DFT results

Q: What does r²SCAN+rVV10 give for SrPdO3 (strontium palladium oxide) in Pnma?
A: The Wulff-averaged surface energy is 1.00 J/m^2, the Wulff area fraction of the main facet family is 54 %, the Wulff shape flatness is 1.14, the crystal elongation from the Wulff construction is 2.59, the degree of sphericity of the equilibrium crystal habit is 0.82 and the formation energy ΔE_f for a 5 nm crystallite is -1.570 eV atom⁻¹.

Task: estimate the HSE06 hybrid DFT result for BaLaTiN3 (barium lanthanum titanium nitride) in C2/c.
Answer: calculated bandgap energy 2.7 eV

Q: What does RPBE give for the (0001) face of Ni-Cd-Tl-Sn compound Ni6Cd2TlSn2 in P-3m1 (slab: large) (remark: relaxed again to a volume 8% larger than its try's)?
A: The DFT-RPBE adsorption energy E_ads of H is 0.53 eV.

Task: estimate the r2SCAN meta-GGA result for TiW8 in I4/mmm.
Answer: net magnetization 0.0 Bohr magnetons per atom